{"formula": "L12 LaSn₃", "xc": "LAK", "remark": "not checked against measurements; the lattice has imaginary phonons at 295 K in one or more functionals", "resistivity–mean free path product, constant-λ approximation [×10⁻¹⁶ Ω m²]": 9.40}
{"formula": "Ti(NH₂)Cl on N/Ti-terminated TiN(100)", "xc": "rev-vdW-DF2", "r(N–H) within the adsorbate [Å]": 1.02}
{"formula": "a-Si₃N₄ with an areal density of 4.3 per nm² for NH₂ and 4.3 per nm² for NH", "case": "reaction [C2H3O2]* + HfCp2Me2 → Me* + [C2H3O2]Hf(C5H5)2Me (HfCp2Me2 = bis(cyclopentadienyl)dimethylhafnium) at a full inhibitor layer of acetic acid (bound by AcOH + NH2* → C2H3O2* + NH3; 4.3 per nm²), less one molecule per cell,, supercell area of 1.16 nm²", "xc": "ωB97M-V//r2SCAN+rVV10", "remark": "not checked against measurements; its edge-sharing tetrahedra may be unusually reactive; one patch of a glass that a learned potential made; the slab has a lower form", "transition-state level, with the zero of energy at the separated reactants [eV]": 1.20, "activation barrier from the adsorbed state [eV]": 2.26, "final-state energy with products adsorbed, relative to reactants at infinite separation [eV]": -1.54, "reaction energy to the fully separated products, referenced to the separated reactants [eV]": -0.75}
{"formula": "surface decomposition of SiHOH* to SiOH* + H* on the Si termination of tetragonal-phase MoSi₂(112)", "xc": "RPBE//rev-vdW-DF2", "barrier height from the adsorbed reactant to the transition state [eV]": 0.72}
{"formula": "oxygen-deficient Al-doped rutile TiO₂ (2 Ti-site Al and 1 O vacancy in 16 f.u.)", "case": "Cm configuration, lowest in energy of those found, (110) film with in-plane lattice 50% of the way from unstrained to MoO₂-matched, axes in the ideal rutile setting, b ≥ a", "xc": "PBEsol", "remark": "not checked against measurements; the rutile cell can't hold a distortion that may lower it; for one orientation of the dopants; the cell is polar, so this may be a frozen ferroelectric's response; undoped rutile TiO2 comes out much too soft; includes local shifts around the defects", "polarization estimated from nominal ionic charges [μC/cm²]": 9.5}
{"formula": "dissociative (e,2e) reaction of gas-phase HfFCl₂ leading to neutral HfCl₂ and the F⁺ ion", "xc": "B2GP-PLYP-D3(BJ)//ωB97X-D3(BJ)", "remark": "not checked against measurements; spin-contaminated", "E_th (thermochemical, 0 K) [eV]": 24.17}
{"formula": "two-atom system of uncharged Sr and I in free space", "case": "most stable electronic state found within the spin-unrestricted approach", "xc": "scalar-relativistic r2SCAN", "net number of unpaired spins at a separation of 0.8 Å": 1, "net number of unpaired spins at a separation of 0.9 Å": 1, "net number of unpaired spins at a separation of 1 Å": 1, "net number of unpaired spins at a separation of 1.1 Å": 3, "net number of unpaired spins at a separation of 1.2 Å": 3, "net number of unpaired spins at a separation of 1.3 Å": 3}
{"formula": "the reaction TaBr5* + H* → TaBr4* + HBr* on N-terminated ε-TaN(10-11)", "xc": "harmonic transition-state theory on r2SCAN+rVV10//rev-vdW-DF2", "remark": "the same calculation in rev-vdW-DF2 missed its lab check on barriers; only an estimate, as no saddle converged; a reactant or product has no intact minimum", "log10 of the reverse rate coefficient in s⁻¹ per surface site at 300 °C, for unit coverages of the reacting species": -1.6}
{"formula": "amorphous gallium-zinc oxide (1:2 Ga:Zn)", "case": "H atom (of a hydroxyl; nearest O at 0.970 and 2.52 Å; its O has Ga at 1.92 Å (which has 4 O), Zn at 2.08 Å (4 O), Zn at 2.22 Å (5 O)) at interstitial H (charge +1; as a hydroxyl; nearest metals Ga at 2.4 Å, Zn at 2.5 Å, Zn at 2.6 Å, Ga at 2.8 Å and Zn at 3.1 Å)", "xc": "r2SCAN", "remark": "such values missed their lab check, which had only other elements; a learned potential made the glass", "C_Q(²H) [MHz]": 0.288, "EFG tensor asymmetry": 0.02}
{"formula": "HBr adsorbed on Ru(0001), with a full layer of H in fcc hollows", "case": "coverage 0.99 per nm², intact", "xc": "vdW-DF2", "remark": "not checked against measurements", "adsorption energy, defined as E(adsorbate/surface) − E(surface) − E(free adsorbate) [eV]": -0.17}
{"formula": "wurtzite GaN", "sg": "P63mc", "case": "interstitial F next to interstitial H, in its lowest form at each charge", "xc": "DD-r2SCAN", "remark": "not checked against measurements", "relaxation volume in charge state 0 [Å3]": 12.3, "rate of change of formation energy with (001) in-plane biaxial tensile strain at charge 0 [meV/%]": -117, "strain derivative of the defect formation energy for uniaxial stress along [100] (tensile strain positive), charge state 0, minimum over defect orientations [meV/%]": -42, "highest slope of formation energy vs. tensile strain among defect orientations, uniaxial stress along [100], charge 0 [meV/%]": -38}
{"formula": "AlNi", "sg": "Pm3̄m", "case": "migration of the F interstitial, highest-energy TS for 3D migration, F coordination: 3 Al + 2 Ni", "xc": "r2SCAN", "minimum F-Al distance [Å]": 1.78, "minimum F-Ni distance [Å]": 1.98, "distance from F to the nearest ideal Al lattice site [Å]": 1.49, "fluorine hopping distance [Å]": 1.44}
{"formula": "tetragonal P42/nmc Hf₀.₅Zr₀.₅O₂ with Ba substituting 3.12% of the cation sites and charge-compensating vacancies on 1.56% of the O sites", "case": "zero external stress, random alloy modelled by one Zr₁₆Hf₁₅BaO₆₃ SQS", "xc": "HSE06", "remark": "not checked against measurements; the tetragonal cell is distorted, and is tetragonal only on average", "one third of the trace of the optical dielectric tensor": 4.56}
{"formula": "zinc-blende BP", "sg": "F4̄3m", "case": "point defect As_B, charge state +2, free-carrier scattering neglected, defect concentration 1 × 10²⁰ cm⁻³, T = 300 K, RTA", "xc": "PBEsol (partly with r2SCAN force constants) + T-matrix and Boltzmann transport", "remark": "the same calculation in r2SCAN missed its lab check on dopants that give free carriers; from a small supercell, whose images affect the defect strongly", "phonon frequency at 50% cumulative lattice thermal conductivity [THz]": 3.3, "MFP below which phonons contribute 50% of the lattice thermal conductivity [nm]": 390}
{"formula": "PdYZn", "sg": "Pnma", "case": "r²SCAN meta-GGA geometry, axes labelled c, a, b from longest to shortest", "xc": "LAK + Boltzmann transport with a constant mean free path", "remark": "the same calculation in r2SCAN missed its lab check; so anisotropic that a polycrystal's value can lie far from the mean", "single-band carrier concentration at 295 K from the absolute value of the mean R_H [×10²² cm⁻³]": 2.83, "Hall-effect mobility at 295 K per nm of carrier mean free path [cm2/V·s]": 1.36}
{"formula": "amorphous SiO₂ with a surface OH density of 4.1 nm⁻²", "case": "band of the N-C stretch of CH3 bonded to N (mixed with the C-C stretch of CH3 bonded to C; the 3rd highest in wavenumber of 3 such; 2 modes per cell) at the reacting site after the step O-H* + Hf(NEtMe)4 → O-Hf(NEtMe)3* + HNEtMe, simulation cell of 1.5 nm²", "xc": "r2SCAN+rVV10", "remark": "such values missed their lab check in r2SCAN+rVV10; one small patch, and a learned potential made the glass; the product may have lower forms", "intensity-weighted average harmonic wavenumber [cm⁻¹]": 1009}